Task: estimate the r2SCAN meta-GGA result for YPd<sub>12</sub>Sn<sub>3</sub> (space group P4/mmm, no. 123).
Answer: formation energy -0.59 eV atom⁻¹

Task: estimate the r2SCAN meta-GGA result for Nb2Ru (space group P-3m1).
Answer: colour parameter L* 86, a* coordinate in CIELAB color space -1, CIELAB yellow-blue coordinate b* 3 and CIELAB chroma C* 3

Q: What does r2SCAN+rVV10 give for Fr<sub>2</sub>NaInAs<sub>2</sub> (space group Ibam, no. 72)?
A: The nearest-neighbour bond length d(In–As) is 2.73 angstrom, the nearest-neighbour bond length d(Na–As) is 3.02 angstrom and the nearest-neighbour bond length d(Fr–As) is 3.70 angstrom.

Task: estimate the r2SCAN+U+rVV10 result for TiCl2 (space group Pc).
Answer: electron band mass 3.90 m_0

Task: estimate the r2SCAN+rVV10 result for Am(NO3)(SO4)·3H2O (space group P21/m).
Answer: V<sub>zz</sub>(N) -0.69 ×10²¹ V/m², EFG asymmetry parameter η at the N site 0.33, modulus of the nitrogen nuclear quadrupole coupling e²Qq/h 0.342 MHz, highest nuclear quadrupole resonance frequency of nitrogen 0.285 MHz, V<sub>zz</sub>(S) 0.58 ×10²¹ V/m² and EFG asymmetry parameter η at the S site 0.64

Task: estimate the r2SCAN+U+rVV10 result for V2WBr12 (space group C2/m).
Answer: m(V) 1.86 μB

Task: estimate the r2SCAN with spin–orbit coupling result for C18H12Cl4 (space group P21/c).
Answer: spin splitting of the valence band 0.00 meV, coefficient α of the SOC-induced valence-band spin splitting 0.00 eV Å, conduction-band spin splitting 0.00 meV and coefficient α of the linear-in-k spin splitting in the conduction band 0.00 eV Å

Task: estimate the r2SCAN meta-GGA result for Ca<sub>3</sub>Rh (space group Pnma, no. 62).
Answer: colour parameter L* 77, a* coordinate in CIELAB color space 1, CIELAB yellow-blue coordinate b* 2 and CIELAB chroma C* 3

Q: What does r2SCAN meta-GGA give for Ru2Si (space group Pnma)?
A: The reflectance at a wavelength of 450 nm is 59 %, the reflectance at a wavelength of 550 nm is 59 %, the reflectance at a wavelength of 633 nm is 61 % and the reflectance at a wavelength of 650 nm is 61 %.

Task: estimate the r2SCAN meta-GGA result for BaZn<sub>3</sub>P<sub>3</sub> (space group Pm-3n, no. 223).
Answer: shear modulus 13.2 GPa, Young's modulus E 37.2 GPa, Poisson ratio (ν) 0.41, ρ 4.72 g/cc, bulk modulus −V(∂P/∂V) 67.9 GPa and universal anisotropy index (5G_V/G<sub>R</sub> + K<sub>V</sub>/K<sub>R</sub> − 6) 1.1

Q: What does r2SCAN meta-GGA give for MgCoCrS<sub>4</sub> (space group Imma, no. 74)?
A: The nearest-neighbour bond length d(Co–S) is 2.30 angstrom, the nearest-neighbour bond length d(Cr–S) is 2.40 angstrom and the nearest-neighbour bond length d(Mg–S) is 2.40 angstrom.

Task: estimate the r2SCAN meta-GGA result for Li<sub>5</sub>AtCl<sub>4</sub> (space group P3m1, no. 156).
Answer: electron band mass 0.80 m_0

Q: What does r2SCAN meta-GGA give for Ti<sub>2</sub>NiIr<sub>2</sub>AuAl<sub>2</sub> (space group P-4m2, no. 115)?
A: The mean atomic volume is 14.4 A^3/atom.

Task: estimate the r2SCAN meta-GGA result for Sc<sub>4</sub>PtGe<sub>3</sub> (space group Pmm2, no. 25).
Answer: mean Sc Bader volume 11.6 Å3, mean Pt Bader volume 29.1 Å3 and mean Ge Bader volume 25.9 Å3

Q: What does r2SCAN+rVV10 give for TlHg<sub>2</sub>Cl<sub>4</sub> (space group P1, no. 1)?
A: The mean atomic volume is 29.0 A^3/atom.

Q: What does r2SCAN meta-GGA give for YNi<sub>2</sub>Ge (space group P6<sub>3</sub>/mmc, no. 194)?
A: The mean Y Bader volume is 15.1 Å3, the mean Ni Bader volume is 15.6 Å3 and the mean Ge Bader volume is 18.5 Å3.

Q: What does r2SCAN meta-GGA give for Sc5In2Ga2 (space group Cmce)?
A: The shortest Ga–Ga bond length is 2.51 angstrom, the nearest-neighbour bond length d(Sc–Ga) is 2.77 angstrom and the nearest-neighbour bond length d(Sc–In) is 2.96 angstrom.

Q: What does r2SCAN meta-GGA give for Pd<sub>6</sub>Sn<sub>2</sub>Sb (space group P-62m, no. 189)?
A: The unscreened Drude plasma frequency ħω_p is 4.48 eV, the minimum unscreened ħω_p over polarizations is 4.41 eV, the lowest plasmon energy is 17.58 eV, the localized surface plasmon resonance quality factor −ε<sub>1</sub>/ε<sub>2</sub> at 633 nm is 0.25, the fraction of incident sunlight absorbed by an opaque specimen is 39 % and the luminous transmittance T<sub>lum</sub> for a 10 nm thin film is 25 %.

Q: What does r2SCAN meta-GGA give for Li23Sr6 (space group Fm-3m)?
A: The formation energy is -0.01 eV atom⁻¹.

Task: estimate the r2SCAN+rVV10 result for K<sub>2</sub>MgPa<sub>2</sub>Se<sub>6</sub> (space group C2/m, no. 12).
Answer: electron effective mass m<sub>e</sub>* at 5° from a 2.6 m_0, effective mass of electrons along the crystallographic b axis 2.8 m_0 and conduction-band effective mass at 5° from the normal to the (001) plane 13 m_0

Task: estimate the r2SCAN meta-GGA result for K2CrPN4 (space group I-4).
Answer: chromium 3d density of states at the Fermi energy per eV per chromium atom 0.28, phosphorus 3p density of states at the Fermi energy per eV per phosphorus atom 0.013 and nitrogen 2p density of states at the Fermi energy per eV per nitrogen atom 0.063

Q: What does r2SCAN meta-GGA give for PtInSb (space group F-43m, no. 216)?
A: The formation energy is -0.46 eV atom⁻¹.

Q: What does r2SCAN meta-GGA give for Sc2CoIn8 (space group P4/mmm)?
A: The n(Sc 3d) per atom summed over filled states is 2.0, the DOS-weighted average of E − E<sub>F</sub> over occupied Sc 3d states is -1.85 eV, the n(Co 3d) per atom summed over filled states is 8.1, the DOS-weighted average of E − E<sub>F</sub> over occupied Co 3d states is -1.39 eV, the n(In 5s) per atom summed over filled states is 1.1 and the DOS-weighted average of E − E<sub>F</sub> over occupied In 5s states is -5.91 eV.

Task: estimate the r2SCAN meta-GGA result for Eu<sub>2</sub>CuO<sub>4</sub> (space group I4/mmm, no. 139).
Answer: formation energy -2.48 eV atom⁻¹

Q: What does HSE06 hybrid DFT give for C2HN3 (space group Cmc21)?
A: The calculated band-gap energy is 6.10 eV.

Task: estimate the r2SCAN meta-GGA result for YSc<sub>3</sub>Ir<sub>2</sub> (space group Pmc2<sub>1</sub>, no. 26).
Answer: calculated band-gap energy 0.00 eV

Q: What does r2SCAN+U give for CsCeMnO<sub>3</sub> (space group Cmcm, no. 63)?
A: The shear modulus is 16.5 GPa, the Young's modulus E is 43.9 GPa, the Poisson ratio (ν) is 0.33, the ρ is 5.11 g/cc, the bulk modulus −V(∂P/∂V) is 39.4 GPa and the universal anisotropy index (5G_V/G<sub>R</sub> + K<sub>V</sub>/K<sub>R</sub> − 6) is 12.

Task: estimate the r2SCAN+U result for NaCaMoF<sub>6</sub> (space group P-31c, no. 163).
Answer: electron mass m* in the basal (ab) plane 0.81 m_0 and c-axis electron effective mass 0.80 m_0

Q: What does r2SCAN meta-GGA give for Ba6MgPd (space group Amm2)?
A: The shear modulus is 5.1 GPa, the Young's modulus E is 13.1 GPa, the Poisson ratio (ν) is 0.29, the ρ is 3.78 g/cc, the bulk modulus −V(∂P/∂V) is 10.3 GPa and the universal anisotropy index (5G_V/G<sub>R</sub> + K<sub>V</sub>/K<sub>R</sub> − 6) is 1.5.

Task: estimate the r2SCAN+rVV10 result for RbBaUS<sub>4</sub> (space group I4mm, no. 107).
Answer: electron mass m* in the basal (ab) plane 3.4 m_0 and c-axis electron effective mass 35 m_0

Task: estimate the r2SCAN+rVV10 result for Sr2Ag2BiP (space group P3m1).
Answer: bulk elastic modulus 49 GPa

Task: estimate the r2SCAN+rVV10 result for I5 K2 Pr1 (space group Pnma, no. 62).
Answer: c-axis hole effective mass 3.1 m_0, hole effective mass along the b axis 3.8 m_0 and effective mass of holes in the a direction 5.3 m_0